Calculated properties

[DFT-LDA] a bilayer of PtSSe (Se-Pt-S from the bottom) on PtSSe (S-Pt-Se from the bottom) sliding from AbC AcB to AbC BaC stacking, sites lettered from the bottom, anions in capitals (remark: the same calculation in r2SCAN+rVV10 missed its lab check): width of a shear stacking boundary according to the Frenkel-Kontorova model = 2.68 nm